Computed values

[optB88-vdW] Ta2Mo2SSe7 [Pm], I substituting for Se (site 4 of 7), 1 in 14: density of states within about 0.4 eV of the Fermi energy = 0.451 states/eV per atom
[MACE-MPA-0 (machine-learned potential)] Ta2AlO6 [P42/mnm], (100) surface, 7.0 Å film: surface formation energy = 1.02 J/m²
[PBEsol] monoclinic distrontium silicate, Cd_Si, substitution level 1/4 (remark: doubtful: two programs disagree under PBEsol): substitution energy = 10.62 eV
[rSCAN] SrAuSbTe₃ (010) surface [No. 11], slab thickness = 11.0 Å (remark: doubtful: it includes the strain energy of another functional's geometry): surface formation energy = 0.35 J/m²
[HSE06] TiMo6Al [C2/m], neutral Mo vacancy (next to 2 Al, 4 Mo and 2 Ti), 24-atom cell, from the pure elements (remark: doubtful: it includes the strain energy of another functional's geometry): energy of formation = 3.11 eV
[r2SCAN] IrRhCoAl3 [P4mm]: enthalpy of formation = -0.93 eV atom⁻¹
[MACE-MPA-0 (machine-learned potential)] WTiC2 [P31m] (remark: without LO-TO splitting): highest-frequency Γ mode without LO–TO splitting = 717 1/cm
[LDA] Ta₃Ru₂Al [No. 123]: density of states within about 0.2 eV of the Fermi energy = 0.710 states/eV per atom
[vdW-DF2] BaOsCoO6 [P312], neutral Os interstitial, 27-atom cell: theoretical width of the largest electronic gap close to EF = 0.270 eV, theoretical energy of the lowest unoccupied state relative to the highest occupied state = 0.000 eV
[r2SCAN] Au₂SnBi (100) surface [No. 59], slab thickness = 6.6 Å: mean distance to the closest neighbouring atom = 2.835 angstrom, vertical distance between the film's topmost and bottommost nuclei = 4.515 angstrom, minimum interatomic distance = 2.765 angstrom
[r2SCAN] BaGaP₂O₈ [No. 12], Pᵢ[0], 36-atom supercell, referenced to the pure elements: energy of formation = -4.93 eV
[PBEsol] Ca₄LaSe₅ [No. 139]: density of states within about 0.2 eV of the Fermi energy = 0.166 states/eV per atom, Hill-averaged shear modulus GH = 35.17 GPa, Hill Young's modulus EH = 87.58 GPa, elastic stiffness c11 = 102.5 GPa, elastic stiffness c12 = 53.18 GPa, elastic stiffness c13 = 18.56 GPa